[HSE06] Ir4Cu3Al in I4/mmm, #139 (remark: doubtful: it includes the strain energy of another functional's geometry): formation energy per atom = -0.04 eV per atom
[rev-vdW-DF2] Ti3Zr2SSe9 in P3m1: formation energy per atom = -1.25 eV per atom
[HSE06+D3(BJ)] C4N5Te3 in P-1, #2: formation energy per atom = 0.64 eV per atom
[HSE06] V2WMn2 in R-3m, #166: formation energy per atom = 0.68 eV per atom
[PBEsol] AlIn3Ga4P6Sb2 in Pm, #6: formation energy per atom = -0.23 eV per atom
[PBEsol] V5MnFe4 in P4/mmm, #123: formation energy per atom = -0.20 eV per atom
[HSE06] LaCdIn5 in P4/mmm, #123: formation energy per atom = -0.30 eV per atom
[r2SCAN] K5PtCuO2 in P4/mmm, #123: formation energy per atom = -0.66 eV per atom
[LDA] In3Se in Imm2 (remark: doubtful: it includes the strain energy of another functional's geometry): formation energy per atom = -0.16 eV per atom
[rVV10] C18H15IF3NO in P1 (remark: doubtful: the cell isn't fully relaxed): formation energy per atom = -0.31 eV per atom
[r2SCAN] In2SnBr2I4 in C2/m, #12: formation energy per atom = -0.70 eV per atom
[PBEsol] Pt5Cu3 in R-3m, #166: formation energy per atom = -0.14 eV per atom